Calculated properties

N12 gives face-centered cubic Au ((111)-plane biaxial strain: +1.5%) a density of states within about 0.2 eV of the Fermi level of 0.279 states/eV per atom, a mean Fermi velocity of 13.72 10⁵ m/s, a Drude plasma energy (mean over directions) of 8.936 eV, a Drude plasma energy (in the basal plane) of 8.907 eV, a Drude plasma energy (along c) of 8.993 eV and a resistivity times mean free path, ρλ (mean over directions) of 8.557 10⁻¹⁶ Ω m². Measurements on unstrained Au (Fm-3m) find a plasma energy of 9 eV, a plasma energy of 9 eV (Drude, interband term separate) and a plasma energy of 9.1 eV (Drude model parameter).
r2SCAN+rVV10 gives the Y-Ni-Ga compound Y2Ni2Ga (Immm, No. 71) ((001)-plane biaxial strain: -1.5%) a density of states within about 0.2 eV of the Fermi level of 0.642 states/eV per atom, an energy relative to the unstrained cell of 3.858 meV/atom and a mean in-plane stress, positive in tension of -2.318 GPa.
r2SCAN meta-GGA gives Y2RuP (yttrium ruthenium phosphide) (Amm2, No. 38) a density of states within about 0.2 eV of the Fermi level of 0.503 states/eV per atom, a mean Fermi velocity of 3.413 10⁵ m/s, a Drude plasma energy (mean over directions) of 2.889 eV and a resistivity times mean free path, ρλ (mean over directions) of 23.25 10⁻¹⁶ Ω m².
DFT (PBEsol) predicts that the Ti-Pt-Au-Li compound TiPtAuLi (I-4m2, No. 119) (lattice parameters set to TiPtAuCu values) (remark: doubtful: the average over energy may be far from the value at the Fermi level itself, and can even change the other way) has a density of states within about 0.2 eV of the Fermi level of 0.438 states/eV per atom.
HSE06 hybrid DFT gives the Ta-Mn compound TaMn (Pm-3m, No. 221) a density of states within about 0.2 eV of the Fermi level of 0.169 states/eV per atom and a mean Fermi velocity of 8.793 10⁵ m/s.
WC predicts that Sr2Mg2SiGe (P4mm) has a density of states within about 0.2 eV of the Fermi level of 0.102 states/eV per atom.
DFT-LDA predicts that CsRhF6 (cesium rhodium fluoride) (R-3, No. 148) has a density of states within about 0.2 eV of the Fermi level of 0.904 states/eV per atom, a spin polarisation near the Fermi level of -99.96 % and a largest spin moment on one atom of 1.182 μB.
OFR2 predicts that YAuNiGe2 (yttrium gold nickel germanide) (I-4m2, No. 119) (lattice parameters set to YCuNiGe2 values) has a density of states within about 0.2 eV of the Fermi level of 0.377 states/eV per atom.
DFT (PBEsol) gives CaCuGe (calcium copper germanide) (P63/mmc, No. 194) a density of states within about 0.2 eV of the Fermi level of 0.721 states/eV per atom, a Drude plasma energy (mean over directions) of 5.096 eV, a Drude plasma energy (in the basal plane) of 4.923 eV, a Drude plasma energy (along c) of 5.425 eV, a resistivity times mean free path, ρλ (mean over directions) of 10.15 10⁻¹⁶ Ω m² and a resistivity times mean free path, ρλ (in the basal plane) of 11.99 10⁻¹⁶ Ω m².
HSE03+SOC predicts that the Ti-Cu-Zn-Al compound TiCuZnAl (F-43m, No. 216) (lattice parameters set to TiPdZnAl values) has a density of states within about 0.2 eV of the Fermi level of 0.402 states/eV per atom and a mean Fermi velocity of 4.246 10⁵ m/s.
HSE06 hybrid DFT gives the Ti-Cu-Co-Al compound TiCuCoAl (F-43m, No. 216) (lattice parameters set to TiIrCoAl values) a density of states within about 0.2 eV of the Fermi level of 0.320 states/eV per atom, a spin polarisation near the Fermi level of -37.09 % and a largest spin moment on one atom of 1.851 μB.
WC gives SnGe (tin germanide) (P-3m1, No. 164) (at a pressure of 4 GPa) a density of states within about 0.2 eV of the Fermi level of 0.235 states/eV per atom and a mean Fermi velocity of 5.038 10⁵ m/s.
HSE12s gives the Zr-Ti-Sn compound Zr5TiSn2 (I4/mmm, No. 139) a density of states within about 0.2 eV of the Fermi level of 0.854 states/eV per atom.
DFT-LDA predicts that ScZrTi2P2 (scandium zirconium titanium phosphide) (I4mm, No. 107) has a density of states within about 0.2 eV of the Fermi level of 0.756 states/eV per atom.
DFT-LDA gives the W-Pt compound WPt3 (I4/mmm, No. 139) a density of states within about 0.2 eV of the Fermi level of 0.675 states/eV per atom and a mean Fermi velocity of 4.334 10⁵ m/s.
DFT (PBEsol) gives the Ba-Mg-Ga-Al compound BaMgGa2Al (I-4m2, No. 119) a density of states within about 0.2 eV of the Fermi level of 0.367 states/eV per atom, a shear modulus (Hill average) of 37.29 GPa, a Young's modulus (Hill average) of 89.70 GPa, an elastic constant C11 of 88.73 GPa, an elastic constant C12 of 31.17 GPa and an elastic constant C13 of 33.20 GPa.
HSE06 hybrid DFT predicts that Si3C2 (Cm) (+0.8% biaxial strain in the (001) plane) has a density of states within about 0.2 eV of the Fermi level of 0.106 states/eV per atom, an energy relative to the unstrained cell of 1.458 meV/atom and a mean in-plane stress, positive in tension of 2.495 GPa.
LDA (VWN) predicts that the In-Pt-Ag compound In2PtAg (P4/mmm, No. 123) has a density of states within about 0.2 eV of the Fermi level of 0.292 states/eV per atom.
r2SCAN meta-GGA gives NbMo4Si (niobium molybdenum silicide) (Amm2, No. 38) a density of states within about 0.2 eV of the Fermi level of 0.787 states/eV per atom.
HISS predicts that V2WMoSi4 (vanadium tungsten molybdenum silicide) (Pmm2, No. 25) (remark: doubtful: it relaxed to a cell whose proportions differ from the given one's by over 8%) has a density of states within about 0.2 eV of the Fermi level of 0.335 states/eV per atom.
r2SCAN meta-GGA gives TaZrB4 (tantalum zirconium boride) (P6/mmm, No. 191) a density of states within about 0.2 eV of the Fermi level of 0.214 states/eV per atom, a shear modulus (Hill average) of 229.1 GPa, a Young's modulus (Hill average) of 539.1 GPa, an elastic constant C11 of 599.7 GPa, an elastic constant C12 of 103.5 GPa and an elastic constant C13 of 159.9 GPa.
SOGGA gives Hf4PtZn (P4/mmm) a density of states within about 0.2 eV of the Fermi level of 0.654 states/eV per atom.
MS-PBEl predicts that C54 Ge2Ti ((001)-plane biaxial strain: +1%) has a density of states within about 0.2 eV of the Fermi level of 0.350 states/eV per atom, an energy relative to the unstrained cell of 2.346 meV/atom and a mean in-plane stress, positive in tension of 2.575 GPa.
DFT (PBEsol) gives ZrS (P4/nmm) (-1% biaxial strain in the (001) plane) a density of states within about 0.2 eV of the Fermi level of 0.667 states/eV per atom, a mean Fermi velocity of 4.852 10⁵ m/s, an energy relative to the unstrained cell of 3.676 meV/atom and a mean in-plane stress, positive in tension of -3.393 GPa.
r2SCAN meta-GGA predicts that Ta2CrRu (Fm-3m) has a density of states within about 0.2 eV of the Fermi level of 0.250 states/eV per atom, a mean Fermi velocity of 4.845 10⁵ m/s, a shear modulus (Hill average) of 112.3 GPa, a Young's modulus (Hill average) of 294.4 GPa, an elastic constant C11 of 488.2 GPa and an elastic constant C12 of 145.3 GPa.
r2SCAN meta-GGA gives antiperovskite Mn3HgN (Pm-3m) (remark: not the ground state) a density of states within about 0.2 eV of the Fermi level of 0.417 states/eV per atom, a spin polarisation near the Fermi level of -26.41 % and a largest spin moment on one atom of 3.418 μB.
r2SCAN+SOC gives the Ca-Mg-Au compound CaMgAu2 (P4/mmm, No. 123) a density of states within about 0.2 eV of the Fermi level of 0.357 states/eV per atom and a mean Fermi velocity of 8.720 10⁵ m/s.
WC predicts that Ta3VN2 (tantalum vanadium nitride) (P3m1, No. 156) has a density of states within about 0.2 eV of the Fermi level of 0.445 states/eV per atom.
HSE06 hybrid DFT gives the Ca-La-Cu compound CaLaCu (Cmcm, No. 63) a density of states within about 0.2 eV of the Fermi level of 0.737 states/eV per atom.
HSE06 hybrid DFT gives the Ag-Ga compound Ag3Ga2 (P-3m1, No. 164) a density of states within about 0.2 eV of the Fermi level of 0.200 states/eV per atom.
DFT-LDA gives the Pt-Rh-Cd compound PtRh2Cd (Cmmm, No. 65) (lattice parameters set to PtRh2Zn values) a density of states within about 0.2 eV of the Fermi level of 0.936 states/eV per atom and a mean Fermi velocity of 4.216 10⁵ m/s.
MS0 gives the Ti-Cu-Ga compound TiCu2Ga (P63/mmc, No. 194) a density of states within about 0.2 eV of the Fermi level of 0.423 states/eV per atom.